Calculated properties

monoclinic HfO2 (space group P21/c), Ag on Hf's site, charge +2, spin 1/2, about C1 symmetry, nucleus: O with 1 Ag at 2.02 Å and 2 Hf at 2.16 to 2.22 Å, 2.63 Å from the atom with the most spin
functional: r²SCAN on HSE06 geometries
oxygen-17 quadrupole coupling constant (QCC): -10.7 MHz
Voronoi spin population of the atom: 0.052 electrons

Ga1 N1, silicon-iron pair ($\mathrm{Si_{Ga}}$–$\mathrm{Fe_{Ga}}$), charge +1, spin 5/2, about C1 symmetry, nucleus: Ga with 4 N at 1.94 to 1.96 Å, 3.2 Å from the atom with the most spin
functional: r²SCAN on HSE06 geometries
remark: the sign means little, as η is near 1
e²qQ/h for ⁶⁹Ga: 3.21 MHz

N1 Ti2 (space group P4$_{2}$/mnm, tetragonal), Zr solute, rich limits set by the pure elements or spontaneous vacancies, ignoring other compounds
functional: RPBE on r²SCAN geometries
remark: the same calculation in r2SCAN missed its lab check
activation energy for Ti-vacancy-mediated diffusion at equilibrium under Ti-rich conditions, referenced to the most stable site: 5.56 eV
Q (V_Ti mechanism, equilibrium, N-rich, from the most stable site): 3.79 eV

Cl_i in a-In-Ga-Zn-O (In:Ga:Zn = 2:3:1), mean over sites, Fermi level at the conduction band minimum, against ½Cl2
functional: DFT (r2SCAN)
remark: a learned potential made the glass; not checked against measurements
formation energy in charge state -1: -0.83 eV

Si, carbon-gold pair ($\mathrm{C_{Si}}$–$\mathrm{Au_{Si}}$), in its lowest form at each charge
functional: DD-r²SCAN
min eig(P$_{ij}$), elastic dipole tensor, q = +1, E$_{F}$ − E$_{VBM}$ = 0 (positive for expansion): -20.3 eV
P$_{2}$ (principal elastic dipole components ordered P$_{1}$ ≤ P$_{2}$ ≤ P$_{3}$, positive = expansive), q = +1, E$_{F}$ = E$_{VBM}$: -20.3 eV
largest eigenvalue of the defect force-dipole tensor at charge +1, with the Fermi level at the valence band edge (positive when the defect expands the lattice): 0.4 eV

N-decorated O vacancy near the interface of amorphous La$_{2}$O$_{3}$ on amorphous SiO$_{2}$, 1.8 Å into the amorphous La2O3 from interface 1
functional: hybrid DFT (HSE06)
remark: one site in one model; a metastable level; includes a wider rearrangement of the stack; this method missed its lab check
thermodynamic charge-state transition energy (+2/+1) measured from the valence band top of amorphous La$_{2}$O$_{3}$: 2.29 eV
thermodynamic charge-state transition energy (+1/0) measured from the valence band top of amorphous La$_{2}$O$_{3}$: 3.07 eV

non-crystalline In-Ga oxide of metal composition In:Ga = 1:5, O atom (bonded to 2 In and 2 Ga; 3.39 Å from the defect) at an O vacancy holding one H (charge -1; as H on metal; the missing O was bonded to 1 In and 2 Ga; nearest metals Ga at 1.7 Å, In at 1.8 Å, Ga at 2.2 Å, Ga at 3.2 Å and Ga at 3.3 Å)
functional: DFT (r2SCAN)
remark: not checked against measurements; a learned potential made the glass; metals trap two of the electrons, and in HSE06 such forms are almost never as stable as charge +1; without the cell's charged background, about 0.2 eV higher per unit of positive charge; with the core hole its sign may differ
initial-state ΔBE(O 1s) vs. the O mean in the defect-free film: -0.19 eV
O 1s binding energy shift in the initial-state approximation, relative to the same atom without the defect: 0.09 eV

RuCl2(CO)3 adsorbed on Ru/Si-terminated CsCl-type RuSi(110) precovered with 6.2 CH3 per nm², 0.97 nm² cell
functional: optB88-vdW//rev-vdW-DF2
remark: the same calculation in rev-vdW-DF2 missed its lab check on clean surfaces; the surface itself rearranges; the layer rearranges into a higher form than its reference, and a lower one may exist; an adsorbed state may be short-lived
surface binding energy of the adsorbate, E$_{b}$ (negative if bound): -1.70 eV
adsorption energy relative to that on the clean surface (positive = destabilized): 1.40 eV

pristine (010) facet of Pnma NiSi (smallest lattice constant b), C atom (in C8H24N4Ta; bonded to 3 H and N; one of 8 alike) of reacted Ta(NMe2)5 (split into C8H24N4Ta (on Ni and Si) and C2H6N (on Ni and Si)), coverage 0.44 per nm²
functional: PBEsol ΔSCF on r²SCAN+rVV10 geometries
remark: not checked against measurements; the thin slab distorts; the surface is metastable, as it has a lower form; other products may be lower; a charge-transfer final state, so the main line may lie higher
C 1s XPS chemical shift vs. C bonded to 3 H and N in gas-phase Ta[N(CH3)2]5 (adsorbate-free surface work function added): 0.41 eV

β-Ga2O3 (space group C2/m), Ge on Ga's site next to Zn on Ga's site, charge 0, on the Ga site with 4 O at 1.84 to 1.87 Å, atom: O with 1 Ge at 1.74 Å, 1 Ga at 1.94 Å and 1 Zn at 1.97 Å, 1.7 Å from the defect
functional: PBEsol ΔSCF on r²SCAN geometries
remark: such values missed their lab check
O 1s BE shift referenced to the same crystallographic site in the pristine host: 0.15 eV
O 1s BE shift referenced to the mean over O sites in the pristine host: 0.26 eV

monoclinic ZrO$_{2}$, lanthanum-fluorine pair ($\mathrm{La_{Zr}}$–$\mathrm{F_{O}}$), charge +1, spin 1/2, on the O site with 3 Zr at a mean 2.09 Å, about C1 symmetry, nucleus: Zr with 7 O at 2.03 to 2.32 Å, 3.95 Å from the atom with the most spin
functional: hybrid DFT (HSE06)
remark: a lower, rearranged state exists
C$_{Q}$(⁹¹Zr): 25.3 MHz
asymmetry parameter of the electric-field-gradient (EFG) tensor: 0.76
Voronoi spin population of the atom: 0.005 electrons
spin-up minus spin-down s occupation in the atom's PAW sphere: 0.001 electrons
N$_{p}$↑ − N$_{p}$↓ in the atom's PAW sphere: 0.002 electrons
N$_{d}$↑ − N$_{d}$↓ in the atom's PAW sphere: 0.001 electrons

the gas-phase dissociative ionization e⁻ + AlCl2(dmp) → AlCl2 + dmp⁺ (rearranged) + 2 e⁻, dmp: 3-dimethylaminopropyl
functional: CCSD(T)//ωB97X-D3(BJ)
remark: not checked against measurements
thermodynamic threshold energy at 0 K: 9.77 eV